First-principles data

Q: What does ωB97M-V/SMD//B3LYP-D4 give for the first intermediate of Si–Ge bond scission in SiF3-GeH3 (SiGe cluster model) by aqueous OH⁻ (3 further explicit waters, etchant at 1 mol/L, associative path; at this point: adduct)?
A: The Wiberg bond index (WBI) for the Si-Ge bond to the departing group is 0.89, the IAO atomic charge at the Si centre is 1.69 e, the IAO atomic charge on the departing Ge atom is 0.12 e and the new-bond Si–O Wiberg index is 0.42.

Q: What does harmonic transition-state theory on RPBE//rev-vdW-DF2 give for the reaction Ta(NH2)F5* → TaF5* + NH2* on N-terminated ε-TaN(10-11) (remark: a bond is so stretched that an adsorbate may be little more than its pieces; the barrier may be far too high, as the path may not begin at the reactant's lowest pose)?
A: The log10 of the forward rate constant in s⁻¹ at 200 °C is 8.5, the log10 of the forward rate constant in s⁻¹ at 300 °C is 9.5 and the log10 of the forward rate constant in s⁻¹ at 400 °C is 10.3.

Q: What does r²SCAN give for N_O in amorphous In-Ga-Zn-O (In:Ga:Zn = 2:1:2) (charge -1, as a nitride ion, with N bonded to Ga at 1.88 Å, In at 2.16 Å, In at 2.18 Å, In at 2.21 Å) (remark: a learned potential made the glass)?
A: The largest harmonic vibrational wavenumber with only the defect atoms free to move is 646 cm^-1 and the net Bader charge of that nitrogen atom is -1.53 e.

Task: estimate the HSE06 result for N on O's site with added H near the interface of amorphous HfO2 on amorphous In3GaZn2O8 (6.4 Å into the amorphous In3GaZn2O8 from interface 1) (remark: one site in one model; includes a wider rearrangement of the stack; the passivant doesn't stay bonded at the defect; not checked against measurements).
Answer: binding energy (positive if bound) relative to interstitial H 6.3 Å into the amorphous In3GaZn2O8, Fermi level at the VBM of amorphous In3GaZn2O8 0.32 eV